Calculated properties

The neutral Sb self-interstitial (Sbᵢ) in indium gallium aluminum antimonide InGaAlSb₃ (space group #156) (24-atom supercell) was studied in r²SCAN, where its maximum host-atom displacement Δr_max equals 2.207 Å.
Within r²SCAN, Nb₂SC MAX phase (112̄0) (thickness t = 4.9 Å) (remark: doubtful: it includes the strain energy of another functional's geometry) is found to have a surface energy per unit area of 1.89 J/m^2.
An atomically thin sheet of SnSSe (space group #31) (2-layer slab) was studied in HSE06, where its electron affinity (EA) equals 5.14 eV.
The (110) surface of MnZn (space group Pm-3m) (6.2 Å film) was studied in GGA-PBEsol, where its E_vac − E_F equals 4.77 eV.
Within PET-OMat-S (machine-learned potential), the indium gallium antimonide InGa₂Sb₃ (space group #119) is found to have a ΔE_f of -0.12 eV per atom.
Within GGA-PBEsol, zinc-blende aluminum phosphide (110) (space group #216) (thickness t = 9.7 Å) is found to have an ionisation energy of 5.73 eV.
A Pb dopant on a Sb site (PbSb) (5-fold site) in ThSb₂ (thorium diantimonide) (space group #67) (+1.5% (110) epitaxial strain, dopant fraction 1/16) was studied in r²SCAN (remark: doubtful), where its DOS near E_F (about ±0.4 eV) equals 0.473 states/eV per atom.
The (10-11) surface of ilmenite CdTiO3 (space group R-3) (4.3 Å film) was studied in revPBE, where its ionisation energy equals 5.41 eV.
Within GGA-PBEsol, the (100) facet of gold tin telluride Au₂SnTe₃ (space group #44) (thickness t = 4.6 Å) is found to have an E_vac − E_F of 4.80 eV.
intermetallic LiSc (space group #129) was studied in GGA-PBEsol, where its volume per atom equals 22.0 Å³/atom.
Pb₆SeS₅ (010) (space group #12) (thickness t = 19.2 Å) was studied in GGA-PBE, where its surface energy per unit area equals 0.37 J/m^2.
the hafnium tin zirconium sulfide HfSnZr₂S₈ (space group #10) was studied in LDA (remark: doubtful: it includes the strain energy of another functional's geometry), where its HfZrS₄–SnZrS₄ mixing energy (P2/m endmembers as reference) equals 17.30 meV/atom.
intermetallic TiMoAl₄ (001) (space group #12) (thickness t = 18.1 Å) was studied in GGA-PBEsol, where its E_vac − E_F equals 4.26 eV.
An atomically thin sheet of NbW₃Te₃SSe₄ was studied in r²SCAN, where its DOS near E_F (about ±0.4 eV) equals 0.387 states/eV per atom and its ΔE_mix vs. isostructural 2D NbW₃S₄Se₄ and 2D NbW₃Te₄Se₄ equals 2.344 meV/atom.
Within LDA, GeSi₂ (space group #12) (remark: doubtful: it includes the strain energy of another functional's geometry) is found to have a ΔE_f of 0.05 eV per atom.
intermetallic CaZrAl₂Pb₂ (100) (space group #107) (thickness t = 8.5 Å) was studied in LDA (remark: doubtful), where its DOS near E_F (about ±0.2 eV) equals 0.705 states/eV per atom.